Calculated properties

* I atom transfer from adsorbed SiI2CH3 to the Si-terminated Mo3Si(110) surface, leaving SiICH3*: optB88-vdW//rev-vdW-DF2 (remark: not checked against measurements) reaction energy for separately adsorbed reactants and products 0.03 eV
* clean Si(001)-(2×1) surface, reaction SiH4(g) → SiH3* + H* (dissociative adsorption) at neighbouring atoms of two dimers in one row (bare Si and bare Si), A = 2.36 nm² per surface cell: RPBE//r²SCAN+rVV10 (remark: not checked against measurements; a state with two lone dangling bonds may have a lower, spin-polarized form) reaction energy relative to the separated reactants -1.39 eV
* the reaction SiSiSi* → Si2* + Si* on Ru(0001): r²SCAN+rVV10//rev-vdW-DF2 (remark: not checked against measurements; an adsorbate's atoms are at most weakly bonded to each other) reaction energy for separately adsorbed reactants and products -0.10 eV
* elementary step NH3* + Cl* → NH2* + HCl* on W(110): rev-vdW-DF2 (remark: not checked against measurements) reaction energy for separately adsorbed reactants and products 1.50 eV